Relaxed structures from a DFT study of Bi on Si's site next to S on Si's site in Si (Fd-3m)

They can include metastable forms and reference structures, such as a clean host or a free molecule. Learned potentials proposed many of the starting structures, and made any amorphous part.

A periodic cell (BiSSi214, net moment 1 μB), relaxed in HSE06:
216
Lattice="16.3327 0 0 0 0 16.3327 0 -16.3327 0" pbc="T T T"
Si 6.128 -15.649 0.683
Si 11.548 -15.642 0.69
Si 3.418 -12.914 0.681
Si 8.838 -12.923 0.681
Si 14.281 -12.909 0.69
Si 0.681 -10.205 0.682
Si 6.126 -10.203 0.679
Si 11.562 -10.199 0.681
Si 3.404 -7.485 0.674
Si 8.842 -7.487 0.679
Si 14.288 -7.49 0.683
Si 6.124 -4.765 0.674
Si 11.553 -4.779 0.681
Si 0.652 -4.742 0.661
Si 3.38 -2.013 0.66
Si 8.844 -2.042 0.682
Si 0.726 -15.53 0.802
Si 14.169 -2.087 0.802
Si 4.764 -14.29 2.043
Si 2.041 -11.566 2.043
Si 7.48 -11.564 2.044
Si 4.76 -8.846 2.04
Si 10.203 -8.841 2.044
Si 15.652 -8.846 2.043
Si 2.039 -6.105 2.018
Si 7.485 -6.121 2.04
Si 12.929 -6.125 2.043
Si 4.744 -3.4 2.017
Si 10.205 -3.402 2.043
Si 7.485 -0.681 2.043
Si 10.193 -14.282 2.051
Si 15.627 -14.238 2.095
Si 12.921 -11.554 2.05
Si 15.633 -3.407 2.064
Si 2.046 -0.661 2.065
Si 12.877 -0.655 2.095
Si 3.418 -15.651 3.418
Si 8.838 -15.651 3.41
Si 14.281 -15.642 3.424
Si 0.678 -12.902 3.431
Si 6.123 -12.928 3.405
Si 11.564 -12.925 3.407
Si 3.403 -10.207 3.402
Si 8.845 -10.206 3.403
Si 14.29 -10.199 3.41
Si 0.683 -7.478 3.392
Si 6.125 -7.486 3.397
Si 11.567 -7.484 3.405
Si 3.397 -4.758 3.391
Si 8.846 -4.764 3.402
Si 14.29 -4.779 3.418
Si 0.676 -2.037 3.404
Si 6.117 -2.044 3.392
Si 11.541 -2.039 3.431
Si 2.041 -14.289 4.766
Si 7.48 -14.288 4.768
Si 12.921 -14.282 4.779
Si 4.761 -11.568 4.764
Si 10.204 -11.565 4.767
Si 15.649 -11.552 4.78
Si 2.042 -8.844 4.757
Si 7.484 -8.845 4.763
Si 12.927 -8.841 4.768
Si 4.762 -6.124 4.752
Si 10.207 -6.122 4.764
Si 15.655 -6.134 4.77
Si 2.04 -3.401 4.76
Si 7.483 -3.403 4.757
Si 12.928 -3.402 4.766
Si 4.773 -0.683 4.77
Si 10.191 -0.677 4.78
Si 15.649 -0.678 4.77
Si 0.681 -15.651 6.127
Si 6.126 -15.654 6.13
Si 11.562 -15.651 6.134
Si 3.403 -12.931 6.125
Si 8.845 -12.929 6.127
Si 14.29 -12.923 6.134
Si 0.686 -10.206 6.127
Si 6.125 -10.209 6.124
Si 11.568 -10.206 6.127
Si 3.407 -7.488 6.115
Si 8.848 -7.486 6.124
Si 14.293 -7.487 6.13
Si 0.683 -4.766 6.121
Si 6.127 -4.768 6.115
Si 11.57 -4.764 6.125
Si 3.405 -2.044 6.121
Si 8.845 -2.047 6.127
Si 14.29 -2.042 6.127
Si 4.76 -14.292 7.487
Si 10.203 -14.288 7.492
Si 15.652 -14.29 7.487
Si 2.042 -11.576 7.489
Si 7.484 -11.57 7.488
Si 12.927 -11.564 7.492
Si 15.652 -8.858 7.475
Si 4.765 -8.85 7.483
Si 10.209 -8.845 7.488
Si 2.047 -6.132 7.474
Si 7.488 -6.126 7.483
Si 12.931 -6.121 7.487
Si 4.77 -3.408 7.474
Si 10.215 -3.403 7.489
Si 15.654 -3.405 7.483
Si 2.044 -0.682 7.483
Si 7.496 -0.681 7.475
Si 12.929 -0.681 7.487
Si 3.404 -15.659 8.847
Si 8.842 -15.654 8.846
Si 14.288 -15.649 8.843
Si 6.124 -12.935 8.847
Si 11.567 -12.928 8.849
Si 3.407 -10.218 8.844
Si 8.848 -10.209 8.846
Si 14.293 -10.203 8.846
Si 0.692 -7.514 8.819
Si 6.128 -7.49 8.843
Si 11.574 -7.486 8.847
Si 3.412 -4.774 8.831
Si 8.857 -4.768 8.844
Si 14.298 -4.765 8.847
Si 6.152 -2.053 8.819
Si 0.687 -2.048 8.841
Si 0.683 -12.941 8.855
Si 11.58 -2.044 8.855
Si 2.039 -14.315 10.228
Si 7.485 -14.292 10.212
Si 12.929 -14.29 10.207
Si 4.762 -11.58 10.209
Si 10.207 -11.568 10.21
Si 15.655 -11.563 10.198
Si 2.047 -8.859 10.201
Si 7.489 -8.85 10.207
Si 12.931 -8.846 10.212
Si 15.654 -6.17 10.162
Si 4.768 -6.129 10.204
Si 10.219 -6.123 10.209
Si 2.054 -3.416 10.189
Si 7.498 -3.408 10.201
Si 12.954 -3.4 10.228
Si 4.809 -0.682 10.163
Si 10.202 -0.683 10.198
Si 15.653 -0.681 10.195
Si 0.699 -4.838 11.495
Si 3.477 -2.061 11.495
Si 0.652 -15.672 11.591
Si 6.124 -15.659 11.568
Si 11.553 -15.651 11.554
Si 3.397 -12.941 11.574
Si 8.846 -12.931 11.569
Si 14.29 -12.914 11.554
Si 0.683 -10.211 11.567
Si 6.127 -10.218 11.564
Si 11.57 -10.207 11.569
Si 3.412 -7.502 11.56
Si 8.857 -7.488 11.564
Si 14.298 -7.485 11.568
Si 6.141 -4.774 11.559
Si 11.58 -4.758 11.574
Si 8.85 -2.044 11.567
Si 14.311 -2.013 11.591
Si 15.646 -3.516 12.818
Si 2.154 -0.675 12.818
Si 4.744 -14.315 12.933
Si 10.205 -14.289 12.931
Si 15.633 -14.268 12.926
Si 2.04 -11.573 12.932
Si 7.483 -11.576 12.93
Si 12.928 -11.566 12.931
Si 4.771 -8.859 12.925
Si 15.654 -8.85 12.928
Si 10.215 -8.844 12.93
Si 2.054 -6.143 12.917
Si 7.498 -6.132 12.925
Si 12.954 -6.105 12.933
Si 4.783 -3.416 12.917
Si 10.212 -3.401 12.932
Si 7.489 -0.682 12.928
Si 12.907 -0.661 12.926
S 1.261 -2.624 13.71
Si 14.169 -15.53 14.246
Si 3.381 -15.672 14.319
Si 8.844 -15.651 14.29
Si 0.676 -12.929 14.296
Si 6.117 -12.941 14.288
Si 11.541 -12.902 14.293
Si 3.405 -10.211 14.289
Si 8.845 -10.206 14.286
Si 14.29 -10.205 14.29
Si 0.687 -7.492 14.285
Si 6.153 -7.514 14.28
Si 11.579 -7.478 14.288
Si 3.477 -4.838 14.272
Si 8.85 -4.766 14.289
Si 14.311 -4.742 14.32
Si 6.131 -2.048 14.285
Si 11.568 -2.037 14.296
Bi 15.797 -0.824 15.507
Si 4.773 -11.563 15.65
Si 10.202 -6.134 15.65
Si 2.046 -14.268 15.671
Si 7.485 -14.29 15.652
Si 12.877 -14.238 15.678
Si 10.191 -11.552 15.655
Si 15.649 -11.563 15.655
Si 2.044 -8.85 15.651
Si 7.497 -8.858 15.652
Si 12.929 -8.846 15.652
Si 4.809 -6.17 15.651
Si 15.652 -6.138 15.652
Si 2.154 -3.516 15.659
Si 7.489 -3.405 15.65
Si 12.907 -3.407 15.672
Si 4.777 -0.681 15.652
Si 10.202 -0.678 15.655

A periodic cell (BiSSi214, charge +1), relaxed in HSE06:
216
Lattice="16.3327 0 0 0 0 16.3327 0 -16.3327 0" pbc="T T T"
Si 6.115 -15.652 0.675
Si 0.68 -15.648 0.686
Si 11.561 -15.647 0.694
Si 3.403 -12.933 0.681
Si 8.843 -12.929 0.684
Si 14.286 -12.922 0.694
Si 0.681 -10.198 0.69
Si 6.125 -10.209 0.679
Si 11.568 -10.204 0.684
Si 3.406 -7.491 0.674
Si 8.848 -7.486 0.679
Si 14.29 -7.476 0.675
Si 0.681 -4.765 0.679
Si 6.13 -4.768 0.674
Si 11.572 -4.764 0.681
Si 3.404 -2.042 0.679
Si 8.837 -2.042 0.69
Si 14.287 -2.041 0.686
Si 4.763 -14.291 2.041
Si 15.65 -14.288 2.045
Si 2.04 -11.568 2.037
Si 7.484 -11.568 2.043
Si 4.765 -8.849 2.039
Si 10.207 -8.845 2.043
Si 15.648 -8.849 2.039
Si 2.044 -6.133 2.031
Si 7.488 -6.126 2.039
Si 12.93 -6.124 2.041
Si 4.772 -3.405 2.031
Si 10.207 -3.401 2.037
Si 15.652 -3.405 2.039
Si 2.044 -0.68 2.039
Si 7.488 -0.676 2.039
Si 12.927 -0.678 2.045
Si 10.204 -14.286 2.052
Si 12.925 -11.565 2.052
Si 3.406 -15.655 3.399
Si 8.852 -15.652 3.412
Si 14.294 -15.655 3.405
Si 0.679 -12.922 3.397
Si 6.126 -12.933 3.401
Si 11.568 -12.929 3.413
Si 3.406 -10.214 3.397
Si 8.848 -10.209 3.403
Si 14.29 -10.213 3.412
Si 0.685 -7.503 3.385
Si 6.129 -7.49 3.398
Si 11.572 -7.487 3.401
Si 3.413 -4.774 3.385
Si 8.853 -4.768 3.397
Si 14.293 -4.767 3.399
Si 0.685 -2.046 3.395
Si 6.142 -2.046 3.385
Si 11.561 -2.04 3.397
Si 2.046 -14.276 4.746
Si 15.655 -6.154 4.735
Si 2.054 -3.415 4.739
Si 12.915 -3.407 4.746
Si 4.793 -0.684 4.735
Si 7.486 -14.291 4.764
Si 12.935 -14.296 4.77
Si 4.767 -11.571 4.76
Si 10.207 -11.568 4.769
Si 15.652 -11.582 4.778
Si 2.044 -8.857 4.755
Si 7.488 -8.849 4.762
Si 12.93 -8.847 4.764
Si 4.77 -6.131 4.758
Si 10.21 -6.128 4.76
Si 7.496 -3.405 4.755
Si 10.221 -0.68 4.778
Si 15.658 -0.687 4.759
Si 0.704 -15.653 6.098
Si 6.128 -15.655 6.121
Si 3.406 -12.93 6.121
Si 8.846 -12.933 6.124
Si 0.681 -10.21 6.124
Si 6.13 -10.214 6.121
Si 11.572 -10.207 6.124
Si 3.413 -7.503 6.114
Si 8.853 -7.491 6.121
Si 14.293 -7.489 6.121
Si 0.711 -4.82 6.069
Si 6.142 -4.774 6.114
Si 11.569 -4.767 6.121
Si 3.458 -2.072 6.069
Si 14.292 -2.065 6.098
Si 8.848 -2.042 6.124
Si 11.592 -15.649 6.15
Si 14.288 -12.953 6.15
Si 15.613 -3.526 7.362
Si 2.165 -0.641 7.362
Si 4.781 -14.276 7.482
Si 10.205 -14.289 7.491
Si 15.693 -14.316 7.508
Si 2.047 -11.566 7.48
Si 7.49 -11.568 7.487
Si 12.927 -11.566 7.491
Si 4.772 -8.857 7.483
Si 10.207 -8.851 7.487
Si 15.652 -8.849 7.483
Si 2.054 -6.15 7.474
Si 7.496 -6.133 7.483
Si 12.915 -6.142 7.482
Si 4.789 -3.415 7.474
Si 10.205 -3.409 7.48
Si 7.488 -0.68 7.483
Si 12.955 -0.721 7.508
Si 3.429 -15.653 8.823
Si 8.841 -15.648 8.847
Si 6.13 -12.922 8.848
Si 11.519 -12.88 8.844
Si 3.404 -10.21 8.847
Si 8.837 -10.198 8.846
Si 14.287 -10.202 8.847
Si 0.685 -7.493 8.842
Si 6.142 -7.503 8.842
Si 11.561 -7.491 8.848
Si 3.458 -4.82 8.816
Si 8.848 -4.765 8.847
Si 14.292 -4.791 8.824
Si 6.132 -2.046 8.842
Si 14.19 -15.552 8.866
Si 0.677 -12.908 8.85
Si 11.547 -2.038 8.85
Bi 0.538 -1.899 8.99
Si 2.019 -14.316 10.167
Si 7.482 -14.288 10.21
Si 12.849 -14.21 10.234
Si 4.749 -11.582 10.208
Si 15.644 -11.555 10.216
Si 10.179 -11.541 10.221
Si 2.044 -8.849 10.208
Si 7.488 -8.849 10.212
Si 12.927 -8.843 10.21
Si 4.793 -6.154 10.205
Si 10.221 -6.11 10.208
Si 15.658 -6.129 10.201
Si 2.165 -3.526 10.247
Si 7.488 -3.405 10.208
Si 12.955 -3.38 10.167
Si 4.768 -0.687 10.201
Si 10.194 -0.672 10.216
S 15.037 -0.064 10.824
Si 6.122 -15.655 11.566
Si 11.539 -15.638 11.583
Si 3.377 -12.953 11.572
Si 8.833 -12.922 11.574
Si 14.277 -12.9 11.583
Si 0.68 -10.202 11.573
Si 6.115 -10.213 11.57
Si 11.561 -10.194 11.574
Si 3.406 -7.489 11.567
Si 8.852 -7.476 11.57
Si 14.294 -7.483 11.566
Si 0.704 -4.791 11.568
Si 6.128 -4.767 11.567
Si 11.592 -4.738 11.572
Si 3.429 -2.065 11.568
Si 8.841 -2.041 11.573
Si 0.662 -15.551 11.67
Si 14.19 -2.023 11.669
Si 4.758 -14.296 12.925
Si 10.187 -14.277 12.944
Si 2.036 -11.566 12.932
Si 7.475 -11.565 12.935
Si 12.916 -11.548 12.944
Si 4.763 -8.847 12.93
Si 10.204 -8.836 12.935
Si 15.65 -8.843 12.933
Si 2.046 -6.142 12.945
Si 7.486 -6.124 12.93
Si 12.935 -6.119 12.925
Si 4.781 -3.407 12.945
Si 10.205 -3.397 12.932
Si 15.693 -3.38 12.905
Si 2.019 -0.721 12.905
Si 7.482 -0.678 12.933
Si 15.626 -14.21 13.011
Si 12.849 -0.654 13.011
Si 3.377 -15.649 14.268
Si 8.833 -15.647 14.299
Si 14.277 -15.638 14.321
Si 0.683 -12.88 14.341
Si 6.114 -12.929 14.292
Si 11.562 -12.923 14.298
Si 3.403 -10.207 14.288
Si 8.843 -10.204 14.292
Si 14.286 -10.194 14.299
Si 0.679 -7.491 14.299
Si 6.126 -7.487 14.288
Si 11.568 -7.475 14.292
Si 3.406 -4.767 14.291
Si 8.846 -4.764 14.288
Si 14.288 -4.738 14.268
Si 0.677 -2.038 14.313
Si 6.13 -2.04 14.299
Si 11.519 -2.044 14.341
Si 15.652 -6.11 15.639
Si 4.749 -0.68 15.639
Si 2.036 -14.289 15.655
Si 7.475 -14.286 15.656
Si 12.916 -14.277 15.673
Si 4.759 -11.568 15.653
Si 10.202 -11.564 15.658
Si 15.638 -11.541 15.681
Si 2.04 -8.851 15.653
Si 7.484 -8.845 15.653
Si 12.925 -8.836 15.656
Si 4.767 -6.128 15.65
Si 10.207 -6.12 15.653
Si 2.047 -3.408 15.655
Si 7.49 -3.401 15.653
Si 12.927 -3.397 15.655
Si 10.179 -0.667 15.68
Si 15.644 -0.672 15.666

A periodic cell (BiSSi214, charge +1), relaxed in HSE06:
216
Lattice="16.3327 0 0 0 0 16.3327 0 -16.3327 0" pbc="T T T"
Si 6.128 -15.647 0.685
Si 11.545 -15.64 0.692
Si 3.418 -12.913 0.684
Si 8.837 -12.922 0.682
Si 14.28 -12.905 0.692
Si 0.681 -10.206 0.682
Si 6.127 -10.204 0.678
Si 11.561 -10.198 0.682
Si 3.406 -7.489 0.674
Si 8.843 -7.487 0.678
Si 14.286 -7.489 0.685
Si 6.128 -4.767 0.674
Si 11.552 -4.779 0.684
Si 0.641 -4.739 0.657
Si 3.378 -2.001 0.657
Si 8.845 -2.042 0.682
Si 0.72 -15.529 0.803
Si 14.168 -2.081 0.803
Si 4.764 -14.288 2.044
Si 2.04 -11.566 2.044
Si 7.48 -11.564 2.045
Si 4.762 -8.848 2.041
Si 10.203 -8.841 2.045
Si 15.652 -8.846 2.042
Si 2.045 -6.102 2.015
Si 7.487 -6.122 2.041
Si 12.927 -6.125 2.044
Si 4.741 -3.406 2.015
Si 10.205 -3.401 2.044
Si 7.485 -0.681 2.042
Si 10.191 -14.281 2.051
Si 15.622 -14.236 2.096
Si 12.92 -11.552 2.051
Si 15.629 -3.402 2.067
Si 2.041 -0.658 2.067
Si 12.875 -0.65 2.097
Si 8.837 -15.65 3.41
Si 3.418 -15.648 3.419
Si 14.28 -15.64 3.427
Si 0.678 -12.901 3.431
Si 6.123 -12.927 3.405
Si 11.563 -12.924 3.408
Si 3.404 -10.208 3.401
Si 8.845 -10.206 3.403
Si 14.289 -10.198 3.41
Si 0.681 -7.473 3.387
Si 6.126 -7.487 3.397
Si 11.566 -7.484 3.405
Si 3.398 -4.759 3.396
Si 8.847 -4.764 3.401
Si 14.288 -4.779 3.419
Si 0.675 -2.035 3.406
Si 6.112 -2.042 3.387
Si 11.541 -2.039 3.431
Si 2.04 -14.288 4.766
Si 7.48 -14.287 4.768
Si 12.92 -14.281 4.78
Si 4.762 -11.568 4.764
Si 10.204 -11.565 4.767
Si 15.648 -11.552 4.78
Si 2.043 -8.842 4.753
Si 7.485 -8.846 4.763
Si 12.927 -8.841 4.768
Si 4.765 -6.126 4.752
Si 10.207 -6.122 4.764
Si 15.654 -6.133 4.768
Si 2.039 -3.4 4.76
Si 7.481 -3.404 4.753
Si 12.927 -3.401 4.766
Si 4.772 -0.682 4.768
Si 10.191 -0.676 4.78
Si 15.648 -0.676 4.77
Si 0.681 -15.65 6.126
Si 6.127 -15.654 6.128
Si 11.561 -15.65 6.134
Si 3.404 -12.931 6.124
Si 8.845 -12.929 6.126
Si 14.289 -12.922 6.134
Si 0.685 -10.206 6.126
Si 6.126 -10.21 6.122
Si 11.568 -10.206 6.126
Si 3.409 -7.49 6.113
Si 8.849 -7.487 6.122
Si 14.293 -7.487 6.128
Si 0.683 -4.767 6.12
Si 6.129 -4.769 6.113
Si 11.57 -4.764 6.124
Si 3.406 -2.044 6.12
Si 8.845 -2.046 6.126
Si 14.289 -2.042 6.126
Si 4.762 -14.291 7.484
Si 10.203 -14.288 7.491
Si 15.652 -14.29 7.487
Si 2.043 -11.579 7.49
Si 7.485 -11.569 7.486
Si 12.927 -11.564 7.491
Si 4.766 -8.851 7.481
Si 15.652 -8.857 7.475
Si 10.208 -8.846 7.486
Si 2.048 -6.133 7.471
Si 7.49 -6.126 7.481
Si 12.93 -6.122 7.484
Si 4.772 -3.408 7.471
Si 10.218 -3.404 7.49
Si 15.653 -3.407 7.479
Si 2.046 -0.681 7.479
Si 7.496 -0.68 7.475
Si 12.93 -0.681 7.486
Si 3.406 -15.658 8.843
Si 8.843 -15.654 8.845
Si 14.286 -15.647 8.843
Si 6.126 -12.935 8.845
Si 11.566 -12.927 8.848
Si 3.409 -10.219 8.842
Si 8.849 -10.21 8.845
Si 14.293 -10.204 8.845
Si 0.695 -7.515 8.817
Si 6.131 -7.492 8.84
Si 11.574 -7.487 8.845
Si 3.417 -4.778 8.825
Si 8.858 -4.769 8.842
Si 14.297 -4.767 8.843
Si 6.154 -2.055 8.818
Si 0.689 -2.05 8.832
Si 0.681 -12.945 8.859
Si 11.584 -2.042 8.859
Si 2.045 -14.317 10.23
Si 7.487 -14.291 10.21
Si 12.927 -14.288 10.207
Si 4.765 -11.58 10.206
Si 10.207 -11.568 10.21
Si 15.654 -11.564 10.199
Si 2.048 -8.861 10.199
Si 7.49 -8.851 10.206
Si 12.93 -8.848 10.21
Si 15.65 -6.175 10.157
Si 4.771 -6.132 10.2
Si 10.219 -6.126 10.206
Si 2.056 -3.417 10.177
Si 7.5 -3.408 10.199
Si 12.956 -3.406 10.23
Si 4.814 -0.678 10.157
Si 10.203 -0.682 10.199
Si 15.656 -0.684 10.185
Si 0.707 -4.845 11.487
Si 3.484 -2.068 11.487
Si 0.641 -15.675 11.593
Si 6.128 -15.658 11.566
Si 11.552 -15.649 11.553
Si 3.398 -12.936 11.573
Si 8.847 -12.931 11.568
Si 14.288 -12.913 11.553
Si 0.683 -10.212 11.565
Si 6.129 -10.219 11.563
Si 11.57 -10.208 11.568
Si 3.417 -7.507 11.554
Si 8.858 -7.49 11.563
Si 14.297 -7.489 11.566
Si 6.146 -4.778 11.554
Si 11.576 -4.759 11.573
Si 8.851 -2.044 11.565
Si 14.314 -2.001 11.593
Si 15.672 -3.504 12.828
Si 2.143 -0.7 12.828
Si 4.741 -14.317 12.926
Si 10.205 -14.288 12.931
Si 15.629 -14.265 12.93
Si 2.039 -11.572 12.932
Si 7.481 -11.579 12.928
Si 12.927 -11.566 12.931
Si 4.772 -8.861 12.924
Si 15.653 -8.853 12.925
Si 10.218 -8.842 12.928
Si 2.056 -6.155 12.915
Si 7.5 -6.133 12.924
Si 12.956 -6.102 12.926
Si 4.794 -3.417 12.915
Si 10.211 -3.4 12.932
Si 7.492 -0.681 12.925
Si 12.904 -0.658 12.93
S 1.297 -2.658 13.674
Si 3.378 -15.675 14.331
Si 8.845 -15.65 14.29
Si 14.168 -15.529 14.251
Si 0.675 -12.926 14.297
Si 6.112 -12.945 14.29
Si 11.541 -12.901 14.293
Si 3.406 -10.212 14.288
Si 8.845 -10.206 14.286
Si 14.289 -10.206 14.29
Si 0.689 -7.5 14.282
Si 6.154 -7.515 14.277
Si 11.584 -7.473 14.29
Si 3.484 -4.845 14.264
Si 8.851 -4.767 14.288
Si 14.314 -4.739 14.331
Si 6.139 -2.05 14.282
Si 11.565 -2.035 14.297
Bi 15.795 -0.824 15.508
Si 4.772 -11.564 15.65
Si 10.203 -6.133 15.65
Si 15.656 -6.147 15.648
Si 2.143 -3.504 15.632
Si 4.786 -0.684 15.648
Si 2.041 -14.265 15.674
Si 7.485 -14.29 15.651
Si 12.875 -14.235 15.682
Si 10.191 -11.552 15.656
Si 15.648 -11.562 15.656
Si 2.046 -8.853 15.651
Si 7.496 -8.857 15.652
Si 12.93 -8.846 15.651
Si 4.814 -6.175 15.654
Si 7.492 -3.407 15.651
Si 12.904 -3.402 15.675
Si 10.201 -0.676 15.656
